Simulation summary

Compound & Space group & System & Functional & Remark & Result \\
\hline
β-Ga2O3 & - & (Zr(Ga) + V(O)) complex, occupying the Ga(6 O, mean 2.00 Å) and O(4 Ga, mean 2.01 Å) sites, net magnetization 1 μB in charge state +2 and 0 μB in charge state +1, metastable configuration in charge states +2 and +1 & HSE06 & one charge is never the lowest (negative U); the pair isn't bound at some charges; such values missed their lab check & free-to-bound emission linewidth at 0 K (electron capture in charge state +2) 0.48 eV \\
zinc-blende SiGe & F-43m & P on Ge's site next to a vacancy of Si, an ordered alloy, net spin 2 μB at charge -1 and 1 μB at charge -2 & r²SCAN & the spin is unsure; such values missed their lab check & photoluminescence linewidth at 0 K for recombination of a valence-band hole with the defect in charge state -2 0.10 eV \\
baddeleyite-type HfO2 & - & (Lu(Hf) + V(O)) complex, oxygen site having 3 hafnium neighbours, mean distance 2.08 Å, excess of spin-up over spin-down worth 0 μB at charge -1 and 1 μB at charge -2 & HSE06 & the pair isn't bound at some charges; the host also self-traps holes; such values missed their lab check & photoluminescence linewidth at 0 K for recombination of a valence-band hole with the defect in charge state -2 0.48 eV \\
Ge & - & (As(Ge) + V(Ge)) complex, spin state with total moment 1 μB for defect charge -2 and 0 μB for defect charge -3 & HISS & such values missed their lab check & free-to-bound emission linewidth at 0 K (electron capture in charge state -2) 0.10 eV \\
quartz (SiO2) & P3221 & (C(O) + Li(i)) complex, spin state with total moment 1 μB for defect charge 0 and 0 μB for defect charge -1 & HISS & such values missed their lab check & free-to-bound emission linewidth at 0 K (electron capture in charge state 0) 0.67 eV; photoluminescence linewidth at 0 K for recombination of a valence-band hole with the defect in charge state -1 0.68 eV \\
4H-SiC & P63mc & As on Si's site next to vanadium (V, which isn't a vacancy) on Si's site, on the hexagonal site of Si and the quasi-cubic site of Si, net spin 1 μB at charge +1 and 2 μB at charge 0 & HISS & such values missed their lab check & free-to-bound emission linewidth at 0 K (electron capture in charge state +1) 0.46 eV; photoluminescence linewidth at 0 K for recombination of a valence-band hole with the defect in charge state 0 0.45 eV \\
C & Fd-3m & Li on C's site, net spin 3 μB at charge 0 and 2 μB at charge -1 & DD-r²SCAN & the spin is unsure; such values missed their lab check & free-to-bound emission linewidth at 0 K (electron capture in charge state 0) 0.27 eV; photoluminescence linewidth at 0 K for recombination of a valence-band hole with the defect in charge state -1 0.24 eV \\
bixbyite In2O3 & Ia-3 & (Zn(In) + H(i)) complex, In site, CN = 6 (O), d_avg = 2.19 Å, M = 1 μB (q = +1), 0 μB (q = 0), metastable at q = +1 & DD-r²SCAN & such values missed their lab check & free-to-bound emission linewidth at 0 K (electron capture in charge state +1) 0.53 eV \\
ZrHfO4 & Pc & (V(O) + H(i)) complex, on the O sublattice with 1 Hf and 2 Zr neighbours, average bond length 2.11 Å, total magnetization 0 μB for q = +1 and 1 μB for q = 0 & DD-r²SCAN & one charge is never the lowest (negative U); the host also self-traps holes; such values missed their lab check & photoluminescence linewidth at 0 K for recombination of a valence-band hole with the defect in charge state 0 0.52 eV \\
AlN & - & Ta(Al), spin state with total moment 1 μB for defect charge +1 and 2 μB for defect charge 0 & DD-r²SCAN & such values missed their lab check & free-to-bound emission linewidth at 0 K (electron capture in charge state +1) 0.50 eV \\
GaN & - & (Fe(Ga) + V(Ga)) complex, spin state with total moment 3 μB for defect charge +1 and 2 μB for defect charge 0 & HISS & the spin is unsure; may be a broken-symmetry spin state; such values missed their lab check & photoluminescence linewidth at 0 K for recombination of a valence-band hole with the defect in charge state 0 0.43 eV \\
alpha-Al2O3 & - & vanadium substitutional on aluminum, spin state with total moment 0 μB for defect charge +2 and 1 μB for defect charge +1 & HISS & such values missed their lab check & free-to-bound emission linewidth at 0 K (electron capture in charge state +2) 0.82 eV \\
MgO & - & Mn(Mg), spin state with total moment 4 μB for defect charge +1 and 5 μB for defect charge 0 & HSE06 & such values missed their lab check & free-to-bound emission linewidth at 0 K (electron capture in charge state +1) 0.86 eV; photoluminescence linewidth at 0 K for recombination of a valence-band hole with the defect in charge state 0 0.74 eV \\
A-type La2O3 & - & Si(La), μ_tot(q = 0) = 1 μB, μ_tot(q = -1) = 0 μB, q = 0 in a metastable atomic configuration & HSE06 & one charge is never the lowest (negative U); the host also self-traps holes; such values missed their lab check & photoluminescence linewidth at 0 K for recombination of a valence-band hole with the defect in charge state -1 0.54 eV \\
diamond cubic Si & Fd-3m & As on Si's site next to Sb on Si's site, net spin 0 μB at charge +2 and 1 μB at charge +1 & r²SCAN & the pair isn't bound at some charges; such values missed their lab check & free-to-bound emission linewidth at 0 K (electron capture in charge state +2) 0.05 eV; photoluminescence linewidth at 0 K for recombination of a valence-band hole with the defect in charge state +1 0.08 eV \\
baddeleyite (ZrO2) & - & N(i), μ_tot(q = +5) = 0 μB, μ_tot(q = +4) = 1 μB, q = +5 in a metastable atomic configuration & DD-r²SCAN & a lower electronic state was found; one charge is never the lowest (negative U); an unsure charge correction; such values missed their lab check & free-to-bound emission linewidth at 0 K (electron capture in charge state +5) 0.57 eV \\
bixbyite Y2O3 & - & Si(Y), Y site, CN = 6 (O), d_avg = 2.28 Å, M = 0 μB (q = -1), 1 μB (q = -2), metastable at q = -2 & DD-r²SCAN & it has rearranged away from the named sites; the host also self-traps holes; such values missed their lab check & photoluminescence linewidth at 0 K for recombination of a valence-band hole with the defect in charge state -2 0.56 eV \\
GaAs & - & (Zn(Ga) + V(As)) complex, μ_tot(q = 0) = 0 μB, μ_tot(q = -1) = 1 μB, q = 0 in a metastable atomic configuration & HISS & one charge is never the lowest (negative U); such values missed their lab check & photoluminescence linewidth at 0 K for recombination of a valence-band hole with the defect in charge state -1 0.15 eV \\
HfSiO4 & I41/amd & Y(Hf), spin state with total moment 1 μB for defect charge 0 and 0 μB for defect charge -1 & DD-r²SCAN & such values missed their lab check & free-to-bound emission linewidth at 0 K (electron capture in charge state 0) 0.64 eV \\
zinc-blende ZnSe & F-43m & Sn on Zn's site, net spin 1 μB at charge +1 and 0 μB at charge 0 & r²SCAN & such values missed their lab check & free-to-bound emission linewidth at 0 K (electron capture in charge state +1) 0.20 eV; photoluminescence linewidth at 0 K for recombination of a valence-band hole with the defect in charge state 0 0.19 eV \\
sinoite (Si2N2O) & - & Cu(Si), spin state with total moment 2 μB for defect charge -1 and 1 μB for defect charge -2 & HSE06 & such values missed their lab check & free-to-bound emission linewidth at 0 K (electron capture in charge state -1) 0.56 eV; photoluminescence linewidth at 0 K for recombination of a valence-band hole with the defect in charge state -2 0.54 eV \\
beta-Si3N4 & - & (Hf(Si) + O(i)) complex, μ_tot(q = -1) = 1 μB, μ_tot(q = -2) = 0 μB, q = -2 in a metastable atomic configuration & HISS & one charge is never the lowest (negative U); such values missed their lab check & free-to-bound emission linewidth at 0 K (electron capture in charge state -1) 0.70 eV; photoluminescence linewidth at 0 K for recombination of a valence-band hole with the defect in charge state -2 0.55 eV \\
zinc-blende ZnS & F-43m & Ge(Zn), spin state with total moment 0 μB for defect charge +2 and 1 μB for defect charge +1 & HISS & such values missed their lab check & free-to-bound emission linewidth at 0 K (electron capture in charge state +2) 0.41 eV; photoluminescence linewidth at 0 K for recombination of a valence-band hole with the defect in charge state +1 0.39 eV \\
CdTe & - & Zr(Cd), spin state with total moment 0 μB for defect charge +2 and 1 μB for defect charge +1 & DD-r²SCAN & such values missed their lab check & free-to-bound emission linewidth at 0 K (electron capture in charge state +2) 0.15 eV; photoluminescence linewidth at 0 K for recombination of a valence-band hole with the defect in charge state +1 0.14 eV \\
zinc-blende InP & F-43m & As on In's site, net spin 0 μB at charge +2 and 1 μB at charge +1 & DD-r²SCAN & such values missed their lab check & free-to-bound emission linewidth at 0 K (electron capture in charge state +2) 0.20 eV; photoluminescence linewidth at 0 K for recombination of a valence-band hole with the defect in charge state +1 0.19 eV \\